{"formula": "GaBNP", "sg": "P3m1", "case": "-2.4% biaxial strain in the (0001) plane", "xc": "PBE0@PBE", "calculated smallest direct gap [eV]": 2.064}
{"formula": "Sc2CuAgSn2S6", "sg": "Cm", "case": "+2% uniaxial strain along [100], other dimensions held", "xc": "HSE06", "calculated smallest direct gap [eV]": 2.246}
{"formula": "CuSc3P2Te2", "sg": "P-4m2", "xc": "HISS", "calculated smallest direct gap [eV]": 2.199, "hole mass (harmonic mean over directions) [m_e]": 1.555}
{"formula": "TiAuIn intermetallic", "sg": "F-43m", "case": "+3% isotropic strain within the (001) plane", "xc": "r2SCAN0", "calculated smallest direct gap [eV]": 1.640}
{"formula": "tungsten(VI) oxide", "sg": "Pbcm", "xc": "r2SCAN", "calculated smallest direct gap [eV]": 1.704, "measured": "WO3 (P21/c): smallest direct gap = 3.5 eV (direct optical gap, photoelectrochemical)"}
{"formula": "ZnCd2SSe2", "sg": "P3m1", "xc": "HSE06", "remark": "doubtful", "calculated smallest direct gap [eV]": 1.136}
{"formula": "Ba2LaTaO6", "sg": "C2/m", "case": "-2% biaxial strain in the (001) plane", "xc": "evGW0@r2SCAN", "calculated smallest direct gap [eV]": 5.556}
{"formula": "HZO", "sg": "Pc", "case": "+0.5% isotropic strain within the (001) plane", "xc": "SCAN", "calculated smallest direct gap [eV]": 4.650}
{"formula": "Al4SiGe3P4", "sg": "Cm", "xc": "PBEsol", "calculated smallest direct gap [eV]": 0.689}
{"formula": "K2P2SO5", "sg": "Imm2", "xc": "mTASK", "calculated smallest direct gap [eV]": 6.170}
{"formula": "SnGeSi4", "sg": "Imm2", "case": "at 1 gigapascals", "xc": "M05-2X", "calculated smallest direct gap [eV]": 2.659}
{"formula": "Zn3GaAlO6 (zinc gallium aluminum oxide)", "sg": "R3m", "xc": "BEEF-vdW", "calculated smallest direct gap [eV]": 1.376}
{"formula": "Cs2FBr", "sg": "R-3m", "xc": "DD-RSH-CAM", "calculated smallest direct gap [eV]": 7.650}
{"formula": "In2GaAl3P6 (indium gallium aluminum phosphide)", "sg": "P31m", "xc": "evGW0@PBEsol", "calculated smallest direct gap [eV]": 2.495}
{"formula": "LaScIn2O6 (lanthanum scandium indium oxide)", "sg": "R-3", "case": "lattice fixed to that of LaAlIn2O6", "xc": "HSE06", "calculated smallest direct gap [eV]": 4.857}
{"formula": "RbMgAuSe2 (rubidium magnesium gold selenide)", "sg": "P2/c", "case": "lattice fixed to that of KMgAuSe2", "xc": "DD-RSH-CAM", "calculated smallest direct gap [eV]": 4.065}
{"formula": "CdZn4S3Te2", "sg": "R3m", "case": "-1.5% isotropic strain within the (11-20) plane", "xc": "HISS", "calculated smallest direct gap [eV]": 1.668, "energy relative to the unstrained cell [meV/atom]": 3.866, "mean in-plane stress, positive in tension [GPa]": -1.714}
{"formula": "Na2GeBr4", "sg": "Cmmm", "xc": "HISS+SOC", "calculated smallest direct gap [eV]": 4.185}
{"formula": "Mg2CdZnO4 (magnesium cadmium zinc oxide)", "sg": "R3m", "xc": "evGW0@r2SCAN", "calculated smallest direct gap [eV]": 3.538}
{"formula": "MgS2", "sg": "Pa-3", "case": "+2% biaxial strain in the (001) plane, other dimensions held", "xc": "r2SCAN", "calculated smallest direct gap [eV]": 2.968}
{"formula": "Sn3S2Se4", "sg": "P3m1", "case": "uniaxial strain ∥ [0001]: -1%", "xc": "DD-RSH-CAM", "calculated smallest direct gap [eV]": 1.851}
{"formula": "gallium vanadate", "sg": "Cmcm", "xc": "HSE06", "calculated smallest direct gap [eV]": 4.985, "hole mass (harmonic mean over directions) [m_e]": 1.731, "shear modulus (Hill average) [GPa]": 63.54, "Young's modulus (Hill average) [GPa]": 160.4, "Poisson's ratio (Hill average)": 0.262, "longitudinal speed of sound in a polycrystal [km/s]": 6.665}
{"formula": "Rb3ClI2", "sg": "P-3m1", "xc": "HSE06", "calculated smallest direct gap [eV]": 4.777}
{"formula": "α-germanium telluride", "case": "-2.4% isotropic strain within the (10-10) plane", "xc": "HSE06", "calculated smallest direct gap [eV]": 1.056}
{"formula": "lithium nitride", "sg": "Pm-3m", "xc": "DD-r2SCANH", "calculated smallest direct gap [eV]": 3.155}
{"formula": "CuGa3P2Se2", "sg": "P-4m2", "case": "on the lattice of CuAl3P2Se2", "xc": "LDA", "calculated smallest direct gap [eV]": 0.465}
{"formula": "AgAlSTe", "sg": "I212121", "xc": "GW (G0W0@HSE06)", "calculated smallest direct gap [eV]": 2.425}
{"formula": "Ba5Sb2OTe", "sg": "P4/mmm", "xc": "DD-RSH-CAM", "calculated smallest direct gap [eV]": 1.262}
{"formula": "In2Ga2S5Se", "sg": "C2", "xc": "LAK", "calculated smallest direct gap [eV]": 1.151}
{"formula": "AgSnSeF", "sg": "P4/nmm", "xc": "RS-DDH", "calculated smallest direct gap [eV]": 1.853}
{"formula": "Al2InGa2As5 (aluminum indium gallium arsenide)", "sg": "Cm", "case": "-1.2% isotropic strain within the (010) plane", "xc": "HSE06", "calculated smallest direct gap [eV]": 1.646, "energy relative to the unstrained cell [meV/atom]": 3.288, "mean in-plane stress, positive in tension [GPa]": -1.853}
{"formula": "Ag3TiF7 (silver titanium fluoride)", "sg": "Cm", "xc": "r2SCAN", "calculated smallest direct gap [eV]": 2.234}